Calculated properties

## three-step thermal ALD process for MoSi<sub>2</sub> with a MoO<sub>2</sub>Br<sub>2</sub> dose, a SiH<sub>4</sub> dose and a H<sub>2</sub> dose, in that order, on Mo/Si-terminated tetragonal MoSi<sub>2</sub>(110), doses: 10 Pa for 2 s then 100 Pa for 10 s then 100 Pa for 10 s, with 5 s purges
a mean-field microkinetic model on optB88-vdW//rev-vdW-DF2 (worse than guessing on published processes) results
remark: this model missed its lab check; some by-products' volatility is assumed; self-limited growth, with solid SiO2 favoured
net Mo deposition per ALD cycle at 400 °C: 1.3 atoms/nm²
net Si deposition per ALD cycle at 400 °C: 2.7 atoms/nm²